| crystal | space group | functional | result |
|---|---|---|---|
| AuGe₃La₂ | C2/m, No. 12 | r2SCAN | electrons per atom (filled shells, La 5d) 2.2; band centre from the Fermi level (filled shells, La 5d) -2.50 eV; electrons per atom (filled shells, La 4f) 0.2; band centre from the Fermi level (filled shells, La 4f) -2.07 eV; electrons per atom (filled shells, Au 5d) 9.5; band centre from the Fermi level (filled shells, Au 5d) -5.45 eV |
| C16H14I2N2 | P21/c | r2SCAN+rVV10 | electrons per atom (filled shells, I 5p) 4.9; band centre from the valence band top (filled shells, I 5p) -1.32 eV |
| Ag₂AuBi | Cmcm, No. 63 | r2SCAN | electrons per atom (filled shells, Ag 4d) 9.9; band centre from the Fermi level (filled shells, Ag 4d) -4.79 eV; electrons per atom (filled shells, Au 5d) 9.7; band centre from the Fermi level (filled shells, Au 5d) -4.51 eV; electrons per atom (filled shells, Bi 6s) 1.9; band centre from the Fermi level (filled shells, Bi 6s) -11.09 eV |
| GeLaRhSi₂ | I4mm, No. 107 | r2SCAN | electrons per atom (filled shells, Ge 4s) 1.3; band centre from the Fermi level (filled shells, Ge 4s) -8.82 eV; electrons per atom (filled shells, Ge 4p) 2.7; band centre from the Fermi level (filled shells, Ge 4p) -3.52 eV; electrons per atom (filled shells, Si 3p) 2.5; band centre from the Fermi level (filled shells, Si 3p) -3.79 eV |
| F₂FeNaO₆P₂ | P2₁/c, No. 14 | r2SCAN+U | electrons per atom (filled shells, F 2p) 5.5; band centre from the valence band top (filled shells, F 2p) -5.06 eV |
| alluaudite Fe₂MnNaO₁₂P₃ | - | r2SCAN+U | electrons per atom (filled shells, Mn 3d) 5.2; band centre from the valence band top (filled shells, Mn 3d) -1.84 eV; electrons per atom (filled shells, Fe 3d) 5.6; band centre from the valence band top (filled shells, Fe 3d) -6.67 eV; electrons per atom (filled shells, P 3p) 1.0; band centre from the valence band top (filled shells, P 3p) -6.05 eV |
| H₆KNiRb | P3m1, No. 156 | r2SCAN+rVV10 | electrons per atom (filled shells, Rb 4p) 6.0; band centre from the valence band top (filled shells, Rb 4p) -9.43 eV; electrons per atom (filled shells, K 3p) 6.0; band centre from the valence band top (filled shells, K 3p) -12.28 eV; electrons per atom (filled shells, Ni 3d) 8.7; band centre from the valence band top (filled shells, Ni 3d) -0.92 eV |
| GeS₃Si₂Y₆ | C2/m, No. 12 | r2SCAN | electrons per atom (filled shells, Si 3p) 3.2; band centre from the Fermi level (filled shells, Si 3p) -1.41 eV; electrons per atom (filled shells, S 3p) 4.7; band centre from the Fermi level (filled shells, S 3p) -4.41 eV |
| C4H4BrKN2O3 | P21/c | r2SCAN+rVV10 | electrons per atom (filled shells, K 3p) 6.0; band centre from the valence band top (filled shells, K 3p) -11.48 eV; electrons per atom (filled shells, C 2p) 2.2; band centre from the valence band top (filled shells, C 2p) -6.32 eV; electrons per atom (filled shells, O 2p) 4.7; band centre from the valence band top (filled shells, O 2p) -3.42 eV |
| C₁₁H₁₄N₄O₇ | P1̄, No. 2 | r2SCAN+rVV10 | electrons per atom (filled shells, C 2p) 2.7; band centre from the valence band top (filled shells, C 2p) -4.76 eV; electrons per atom (filled shells, H 1s) 0.7; band centre from the valence band top (filled shells, H 1s) -5.22 eV; electrons per atom (filled shells, O 2p) 4.4; band centre from the valence band top (filled shells, O 2p) -3.51 eV |
| Cs₃RbS₈W₂ | P3̄m1, No. 164 | r2SCAN+rVV10 | electrons per atom (filled shells, Cs 5p) 6.0; band centre from the valence band top (filled shells, Cs 5p) -7.37 eV; electrons per atom (filled shells, Rb 4p) 6.0; band centre from the valence band top (filled shells, Rb 4p) -9.88 eV; electrons per atom (filled shells, W 5d) 4.6; electrons per atom (filled shells, S 3p) 4.7 |
| AcCl₆Cs₂Tl | P2₁/c, No. 14 | r2SCAN+rVV10 | electrons per atom (filled shells, Cs 5p) 6.0; band centre from the valence band top (filled shells, Cs 5p) -6.60 eV; electrons per atom (filled shells, Tl 6s) 1.9; band centre from the valence band top (filled shells, Tl 6s) -2.76 eV; electrons per atom (filled shells, Tl 6p) 0.7; electrons per atom (filled shells, Ac 6d) 1.6 |
| BHO₉P₂RbV | P2₁/c, No. 14 | r2SCAN+U | electrons per atom (filled shells, B 2p) 1.1; band centre from the valence band top (filled shells, B 2p) -8.41 eV; electrons per atom (filled shells, P 3p) 1.1; band centre from the valence band top (filled shells, P 3p) -6.96 eV; electrons per atom (filled shells, O 2p) 5.0; band centre from the valence band top (filled shells, O 2p) -4.75 eV |
| CuNiSn₂ | P3̄m1, No. 164 | r2SCAN | electrons per atom (filled shells, Ni 3d) 8.9; band centre from the Fermi level (filled shells, Ni 3d) -1.98 eV; electrons per atom (filled shells, Cu 3d) 9.7; band centre from the Fermi level (filled shells, Cu 3d) -3.50 eV; electrons per atom (filled shells, Sn 5s) 1.5; band centre from the Fermi level (filled shells, Sn 5s) -7.37 eV |
| Pd12CuZn3 | P4/mmm | r2SCAN | electrons per atom (filled shells, Pd 4d) 9.4; band centre from the Fermi level (filled shells, Pd 4d) -2.64 eV; electrons per atom (filled shells, Cu 3d) 9.7; band centre from the Fermi level (filled shells, Cu 3d) -2.17 eV; electrons per atom (filled shells, Zn 3d) 10; band centre from the Fermi level (filled shells, Zn 3d) -7.00 eV |
| Sc4Ru2ZnGa | R-3m | r2SCAN | electrons per atom (filled shells, Sc 3d) 1.9; band centre from the Fermi level (filled shells, Sc 3d) -1.93 eV; electrons per atom (filled shells, Ru 4d) 7.5; band centre from the Fermi level (filled shells, Ru 4d) -2.06 eV; electrons per atom (filled shells, Zn 3d) 9.9; band centre from the Fermi level (filled shells, Zn 3d) -7.40 eV |
| C16H18N2Zn | P-1 | r2SCAN+rVV10 | electrons per atom (filled shells, N 2p) 3.5; band centre from the valence band top (filled shells, N 2p) -5.21 eV; electrons per atom (filled shells, H 1s) 0.7; band centre from the valence band top (filled shells, H 1s) -5.90 eV; electrons per atom (filled shells, Zn 3d) 9.9; band centre from the valence band top (filled shells, Zn 3d) -5.07 eV |
| Ag₂AsCuO₄ | P1, No. 1 | r2SCAN | electrons per atom (filled shells, As 4p) 1.2; band centre from the valence band top (filled shells, As 4p) -6.72 eV; electrons per atom (filled shells, O 2p) 5.0; band centre from the valence band top (filled shells, O 2p) -4.62 eV |
| La4MgCo | C2/c | r2SCAN | electrons per atom (filled shells, La 5d) 2.5; band centre from the Fermi level (filled shells, La 5d) -1.26 eV; electrons per atom (filled shells, La 4f) 0.1; band centre from the Fermi level (filled shells, La 4f) -1.08 eV; electrons per atom (filled shells, Co 3d) 7.8; band centre from the Fermi level (filled shells, Co 3d) -1.89 eV |
| AlS₅Sr₂Zr | Cmc2₁, No. 36 | r2SCAN | electrons per atom (filled shells, Al 3p) 1.6; electrons per atom (filled shells, Zr 4d) 2.8; electrons per atom (filled shells, S 3p) 5.0; band centre from the Fermi level (filled shells, S 3p) -4.61 eV |
| Fe8N | I4/mmm | r2SCAN | electrons per atom (filled shells, Fe 3d) 6.7; band centre from the Fermi level (filled shells, Fe 3d) -2.60 eV; electrons per atom (filled shells, N 2p) 4.3; band centre from the Fermi level (filled shells, N 2p) -6.65 eV |
| Li2PbGeO4 | Pmn21 | r2SCAN | electrons per atom (filled shells, Pb 6s) 1.7; band centre from the valence band top (filled shells, Pb 6s) -5.65 eV; electrons per atom (filled shells, Pb 6p) 1.0; band centre from the valence band top (filled shells, Pb 6p) -3.00 eV; electrons per atom (filled shells, Ge 4s) 0.5; band centre from the valence band top (filled shells, Ge 4s) -7.05 eV |
| NbRh5Ga4 | P4/mmm | r2SCAN | electrons per atom (filled shells, Ga 4p) 2.1; band centre from the Fermi level (filled shells, Ga 4p) -4.76 eV |
| O₆SnTl₈ | R3̄, No. 148 | r2SCAN+rVV10 | electrons per atom (filled shells, Tl 6s) 1.6; band centre from the valence band top (filled shells, Tl 6s) -4.06 eV; electrons per atom (filled shells, Tl 6p) 0.9; band centre from the valence band top (filled shells, Tl 6p) -3.19 eV; electrons per atom (filled shells, Sn 5s) 0.7; band centre from the valence band top (filled shells, Sn 5s) -6.25 eV |